Formula  Space group  Case  Method  Energy relative to the ferromagnetic start [meV per Mn atom]
MnSeO4  Cmcm  no spin  DFT-PBE  56.33